Calculated properties

Crystal  Space group  Case  Functional  Remark  Highest Γ-point phonon frequency [cm-1]
hexagonal Sr-Ru-Ga compound SrRu3Ga2  No. 191  -  DFT-r2SCAN  doubtful; without LO-TO splitting  268
orthorhombic Hf-Mo-Pt compound HfMoPt4  No. 47  -  PET-OMat-S (machine-learned potential)  without LO-TO splitting  183
hexagonal Ta-Cr compound Ta4Cr3  No. 191  uniaxial [0001] strain of +3.6%, laterally clamped  DFT-HSE06  without LO-TO splitting  303
monoclinic Br2Se2Ti  No. 12  -  BEEF-vdW  without LO-TO splitting  331
rhombohedral AsGa4NP2  No. 160  pressurized to 6 GPa  CHGNet 0.3.0 (machine-learned potential)  without LO-TO splitting  398
B2 AlCo  -  +2% (111) biaxial strain  AM05  without LO-TO splitting  354
cubic Nb-Ru-Al compound NbRu2Al  No. 225  uniaxial [111] strain of +1.5%, laterally clamped  DFT-r2SCAN  without LO-TO splitting  303
orthorhombic AgLuOS  No. 67  same cell size and shape as LuAuOS  SevenNet-0 (machine-learned potential)  without LO-TO splitting  514
Ti3C2N  P-3m1  +2.4% uniaxial strain along [1-100]  GFN1-xTB (tight binding)  without LO-TO splitting  554
GeSiS2Se2  C2  -  PET-OMAD-S (machine-learned potential)  without LO-TO splitting  510
orthorhombic Fe-Pt-Ni compound Fe3PtNi2  No. 65  -  DFT-HSE06  without LO-TO splitting  261
tetragonal scandium zirconium nitride (Sc2ZrN3)  No. 139  -  SevenNet-l3i5 (machine-learned potential)  without LO-TO splitting  556
tetragonal AsBrO  No. 129  -  HSE06+D3(BJ)  without LO-TO splitting  540
Sn2AsSe  R-3m  -  DFT-PBEsol  without LO-TO splitting  146
trigonal CaClO6Tl  No. 149  -  GAM  without LO-TO splitting  655
orthorhombic rubidium platinum selenide (Rb2PtSe2)  No. 71  -  DFT-PBEsol  without LO-TO splitting  218
Au2Al2S3Se  C2  on the lattice of Ag2Al2S3Se  DFT-r2SCAN  without LO-TO splitting  420
trigonal AsGa3Sb2  No. 156  -  DFT-PBEsol  without LO-TO splitting  247
Ca2ZnPtN  P4/mmm  -  DFT-PBEsol  without LO-TO splitting  674
tetragonal ordered In0.4Ga0.6Sb  No. 119  -  SevenNet-l3i5 (machine-learned potential)  without LO-TO splitting  176
α-FeSi2  -  -2.4% (001) biaxial strain  DFT-HSE06  without LO-TO splitting  582
tetragonal aluminum selenide (Al2Se5)  No. 87  ε_biax = +1% in the (001) plane, all other strains zero  DFT-r2SCAN  without LO-TO splitting  415
orthorhombic ordered Zn0.5Hg0.5S0.5Te0.5  No. 25  -  DFT-r2SCAN  without LO-TO splitting  268
trigonal zirconium palladium oxide (ZrPd2O6)  No. 162  -  SevenNet-l3i5 (machine-learned potential)  without LO-TO splitting  691